Calculated properties

Task: estimate the r²SCAN+rVV10//rev-vdW-DF2 result for the reaction SiHCl* → SiH* + Cl* on Si-terminated TaSi2(10-12) (remark: not checked against measurements).
Answer: reaction energy (each species adsorbed separately) -0.47 eV

Task: estimate the RPBE//rev-vdW-DF2 result for CH3C(ads) → CH2C(ads) + H(ads) on the Mo(321) surface (remark: not checked against measurements).
Answer: reaction energy (each species adsorbed separately) -0.46 eV

Task: estimate the rev-vdW-DF2//r²SCAN+rVV10 result for the reaction [C2H3O2]* + Mo(PhEt)2 → [C2H3O2]Mo(PhEt)* + PhEt (Mo(PhEt)2 = bis(ethylbenzene)molybdenum) at a full inhibitor layer of acetic acid (bound by AcOH + OH* → C2H3O2* + H2O; 3.4 per nm²), less one molecule per cell, on amorphous SiO2 surface with an OH density of 4.1 nm⁻² (1.45 nm² cell) (remark: not checked against measurements; one patch of a glass that a learned potential made; the separated products may be too high; the slab has a lower form).
Answer: reaction energy (from the separated reactants to the separated products) 1.56 eV

Task: estimate the optB88-vdW//rev-vdW-DF2 result for SiH3OCH(CH2N(CH3)2)(CH3)* → SiH2OCH(CH2N(CH3)2)(CH3)* + H* on the Cu(111) surface (remark: not checked against measurements).
Answer: reaction energy (each species adsorbed separately) -0.57 eV

Task: estimate the RPBE//rev-vdW-DF2 result for the reaction cyclo[C(C(C)(CH2))CCC(CH2)CHCH]* → cyclo[C(CC)CCC(CH2)CHCH]* + CH2* on Ru(10-15) (remark: not checked against measurements).
Answer: reaction energy (each species adsorbed separately) 0.36 eV

Q: What does RPBE//rev-vdW-DF2 give for the elementary step Al(C2H5)2Cl* → Al(C2H5)Cl* + C2H5* on Al3Sc(111) with mixed Al/Sc termination (remark: this method puts whole depositions too far uphill)?
A: The reaction energy (each species adsorbed separately) is -0.09 eV.

Q: What does RPBE//rev-vdW-DF2 give for the reaction CpH* → (Cp)* + H* on Si-terminated TiSi(210) (axes b < c < a) (remark: not checked against measurements)?
A: The reaction energy (each species adsorbed separately) is -0.75 eV.

Q: What does rev-vdW-DF2//r²SCAN+rVV10 give for the reaction H* + H* → H2(g) (recombinative desorption) at neighbouring atoms of two dimers in one row (Si-H and Ge-H) on otherwise clean Si0.75Ge0.25(001)-(2×1) coherently strained to Si (−1.0% strain) (2.36 nm² cell) (remark: not checked against measurements; one random arrangement of the alloy)?
A: The reaction energy (to the separated products) is 0.99 eV, the reaction energy (to the adsorbed products, before desorption) is 0.92 eV and the desorption energy of the gaseous product is 0.07 eV.

Q: What does r²SCAN+rVV10 give for the etch step *RhCl + *Cl → RhCl2(g) (the Rh is an adatom, and takes Cl from the terrace) on Rh(111) whose terrace holds 1.0 Cl atoms per nm² (0.99 nm² cell) (remark: not checked against measurements; r2SCAN+rVV10's magnetism here may be an artefact)?
A: The reaction energy (to the adsorbed products, before desorption) is -0.20 eV.

Q: What does RPBE//rev-vdW-DF2 give for Ta(CH3C(CH2)CH3)I4* dissociation to TaI4* and CH3C(CH2)CH3* on Al-terminated Al3Ta(110) (remark: this method puts whole depositions too far uphill)?
A: The reaction energy (each species adsorbed separately) is -1.47 eV.

Q: What does RPBE//rev-vdW-DF2 give for iodine transfer from adsorbed SiI3N(C(CH3)(NCH3))(CH3) to the Si-terminated (011) face of IrSi (axis order b < a < c) to form SiI2N(C(CH3)(NCH3))(CH3)* + I* (remark: not checked against measurements; a lower, chelated state may have been missed)?
A: The reaction energy (each species adsorbed separately) is -2.18 eV.

Q: What does rev-vdW-DF2 give for the reaction Pt(MeCp)(CH3)3* → Pt(cyclo[C(CH2)CHCHCHCH])(CH3)3* + H* on Si-terminated PtSi(011) (axes b < a < c) (remark: this method puts whole depositions too far uphill; a pose with a barely broken bond is lower)?
A: The reaction energy (each species adsorbed separately) is -0.86 eV.

Q: What does optB88-vdW//rev-vdW-DF2 give for the reaction SiClN(CH3)2* → N(CH3)2* + SiCl* on Si-terminated tetragonal MoSi2(112) (remark: not checked against measurements; the surface itself rearranges)?
A: The reaction energy (each species adsorbed separately) is 0.09 eV.

Task: estimate the optB88-vdW//rev-vdW-DF2 result for SiH2F_ads → SiHF_ads + H_ads on silicon-terminated tetragonal WSi2(112) (remark: not checked against measurements; the surface itself rearranges).
Answer: reaction energy (each species adsorbed separately) -0.31 eV

Q: What does RPBE//rev-vdW-DF2 give for the fragmentation of adsorbed SiCl2CH3 into CH3 and SiCl2 adspecies on Si-terminated NiSi2(111) (remark: not checked against measurements)?
A: The reaction energy (each species adsorbed separately) is 0.17 eV.

Q: What does rev-vdW-DF2 give for the reaction Al(N(CH3)2)(iPr-amd)* → Al(N(CH3)2)* + iPr-amd* on Al/Co-terminated CoAl(110) (iPr-amd: N,N'-diisopropylacetamidinate) (remark: this method puts whole depositions too far uphill)?
A: The reaction energy (each species adsorbed separately) is 0.35 eV.

Task: estimate the rev-vdW-DF2//r²SCAN+rVV10 result for the etch step F2(g) → F (on a further Si and a further Si) + F (on a further Si), with the surface's Si-Si and Si-Si parted (the first reaction of F2 near the Si-O back bond of (*O)(*Si)(*SiH)SiH; O inserted in one of its back bonds) on H/Si(100)-(2×1) with H-Si-Si-H dimers (1.18 nm² cell) (remark: not checked against measurements).
Answer: reaction energy (from the separated reactants to the product) -5.25 eV

Q: What does HSE06-D3(BJ)//r²SCAN+rVV10 give for the reaction SiH2* → SiH* + H* (decomposition of an adsorbed fragment; the group's H moves to a surface Si atom that is bonded to its site) bridging neighbouring atoms of two dimers in one row (Si and Si) on otherwise clean Si(001)-(2×1) with one subsurface Ge atom directly below the reaction site (2.36 nm² cell) (remark: not checked against measurements)?
A: The reaction energy (to the product, at the best site found) is -0.42 eV.

Q: What does RPBE//rev-vdW-DF2 give for the Langmuir–Hinshelwood step cyclo[CCH2CH2CHCCHCH2CH](a) + O(a) → cyclo[CCCH2CH2CCHCH2CH](a) + OH(a) over Ir(111) (remark: not checked against measurements)?
A: The reaction energy (each species adsorbed separately) is -0.07 eV.

Task: estimate the HSE06-D3(BJ)//r²SCAN+rVV10 result for the reaction Ru(EtCp)2 → C14H17Ru* + H* (by C-H scission, and then H2O leaves to the gas, taking the surface's OH with it; Ru(EtCp)2 = bis(ethylcyclopentadienyl)ruthenium) on native cobalt oxide, modelled as wurtzite CoO(0001) with 5.7 bridging OH/nm² (1.40 nm² cell) (remark: not checked against measurements; other bonds change too).
Answer: reaction energy (from the separated reactants to the adsorbed products) -0.74 eV, reaction energy (from the separated reactants to the separated products) 0.72 eV and desorption energy of the gaseous product 1.46 eV

Task: estimate the RPBE//r²SCAN+rVV10 result for the ligand transfer F* + Si(CH3)4 → CH3* + SiF(CH3)3, which hands CH3 to a top Al atom (originally bonded to 3 O and 3 F) on fluorinated α-Al2O3(0001) with 15.3 F/nm² (1.37 nm² cell) (remark: not checked against measurements; a surface atom is also pulled from its site).
Answer: reaction energy (from the separated reactants to the adsorbed products, before desorption) 1.70 eV

Task: estimate the optB88-vdW//r²SCAN+rVV10 result for the reaction O-H* + Ru(EtCp)(NC4H4) → O-Ru(EtCp)* + pyrrole (Ru(EtCp)(NC4H4) = (ethylcyclopentadienyl)(pyrrolyl)ruthenium) on amorphous Ta2O5 surface with an OH density of 4.7 nm⁻² (1.27 nm² cell) (remark: not checked against measurements; one patch of a glass that a learned potential made; the slab has a lower form).
Answer: reaction energy (from the separated reactants to the adsorbed products) -1.32 eV, reaction energy (from the separated reactants to the separated products) -0.22 eV, reaction energy (from the separated reactants to the separated products, with the surface annealed) -0.51 eV and desorption energy of the gaseous product 1.10 eV

Q: What does r²SCAN+rVV10//rev-vdW-DF2 give for the reaction dmap* → CH3N(CH3)CHCH(CH3)O* + H* on Ni/Si-terminated NiSi(111) (dmap: 1-dimethylamino-2-propoxide) (remark: not checked against measurements)?
A: The reaction energy (each species adsorbed separately) is -0.44 eV.

Task: estimate the r²SCAN+rVV10 result for the reaction [C5H7O2]* + Ru(tmm)(CO)3 → [C5H7O2]Ru(tmm)(CO)2* + CO (Ru(tmm)(CO)3 = tricarbonyl(trimethylenemethane)ruthenium) at a full inhibitor layer of acetylacetone (enol) (bound by Hacac → C5H7O2* + ½ H2; 2.4 per nm²) on bare (111) face of platinum (1.67 nm² cell) (remark: not checked against measurements).
Answer: reaction energy (from the separated reactants to the adsorbed products) 0.79 eV and reaction energy (from the separated reactants to the separated products) 0.97 eV